DFT results

1. clean Mo(110) surface, inhibitor layer of isopropanol (bound by iPrOH → C3H7O* + ½ H2), 1.54 nm² supercell: RPBE//r2SCAN+rVV10 (remark: r2SCAN+rVV10 missed its lab check on layers' densities and losses) reaction energy per added molecule (from 0 to 0.7 per nm²) -0.90 eV, reaction energy per added molecule (from 0.7 to 1.3 per nm²) -0.88 eV, reaction energy per added molecule (from 1.3 to 2 per nm²) -0.82 eV, reaction energy per added molecule (from 2 to 2.6 per nm²) -0.67 eV, reaction energy per added molecule (from 2.6 to 3.3 per nm²) -0.02 eV
2. clean Cu(111) surface, inhibitor layer of benzotriazole (bound by benzotriazole → C6H4N3* + ½ H2), 1.48 nm² supercell: r2SCAN+rVV10 (remark: this method missed its lab check on layers' densities and losses) reaction energy per added molecule (from 0 to 0.7 per nm²) -1.03 eV, reaction energy per added molecule (from 0.7 to 1.3 per nm²) -1.19 eV, reaction energy per added molecule (from 1.3 to 2 per nm²) -1.34 eV, reaction energy per added molecule (from 2 to 2.7 per nm²) -1.20 eV, reaction energy per added molecule (from 2.7 to 3.4 per nm²) -1.33 eV, reaction energy per added molecule (from 3.4 to 4 per nm²) -1.55 eV